Compound, Symmetry, Case, Theory, Result
PtCoOSe(11-20) slab, R3m, 9.4 Å film, DFT-PBE, electronic density of states near the Fermi level (within about 0.2 eV) 0.643 states/eV per atom
ZrTiCoSi2 (zirconium titanium cobalt silicide), I-4m2, "(100) surface plane, 3.8 Å film", DFT-PBEsol, electronic density of states near the Fermi level (within about 0.2 eV) 0.954 states/eV per atom
MoRuN2 (molybdenum ruthenium nitride), P6_3/mmc, "(11-20) surface plane, 7.2 Å film", PW91, electronic density of states near the Fermi level (within about 0.2 eV) 0.577 states/eV per atom
W3Ni, Pm-3m, -, DFT-PBEsol, electronic density of states near the Fermi level (within about 0.2 eV) 0.802 states/eV per atom; average vF 4.858 10⁵ m/s
bcc Fe(111) slab, Im-3m, 5.6 Å film, WC, electronic density of states near the Fermi level (within about 0.2 eV) 1.498 states/eV per atom; spin polarization near the Fermi level 10.10 %; maximum local spin moment 2.621 μB
PtTe (platinum telluride), R-3m, -, AM05, electronic density of states near the Fermi level (within about 0.2 eV) 0.474 states/eV per atom; average vF 7.661 10⁵ m/s
CoPtSi4 (cobalt platinum silicide), P4/mmm, "(101) surface plane, 6.4 Å film", DFT-PBE, electronic density of states near the Fermi level (within about 0.2 eV) 0.222 states/eV per atom
TiGeSi(001) slab, P2/c, 6.5 Å film, DFT-PBEsol, electronic density of states near the Fermi level (within about 0.2 eV) 0.769 states/eV per atom
Co4Pd3, -, "(100) film, about 10 Å thick ({211} on the underlying cubic axes), with Ir for the outermost Pd", DFT (LDA), electronic density of states near the Fermi level (within about 0.2 eV) 1.197 states/eV per atom; spin polarization near the Fermi level -47.18 %; maximum local spin moment 1.801 μB
L12 Ni3In, -, -, RPBE, electronic density of states near the Fermi level (within about 0.2 eV) 0.992 states/eV per atom; average vF 2.312 10⁵ m/s; spin polarization near the Fermi level -57.75 %; maximum local spin moment 0.256 μB
CuSn4 intermetallic, Ccce, "(110) surface plane, 11.1 Å film", r2SCAN+SOC, electronic density of states near the Fermi level (within about 0.2 eV) 0.427 states/eV per atom
Fe3CoPtNi, Amm2, -, DFT-PBEsol, electronic density of states near the Fermi level (within about 0.2 eV) 0.918 states/eV per atom; spin polarization near the Fermi level -58.77 %; maximum local spin moment 2.770 μB